[r2SCAN with semicore states] amorphous InGaZnO4 quenched at 3 K/ps, Ga atom (bonded to 5 O at 1.88 to 2.05 Å), quenched, defect-free, sample ID 8 (remark: such values missed their lab check; a learned potential made the glass): ⁷¹Ga NMR quadrupolar coupling parameter C_Q = 27.6 MHz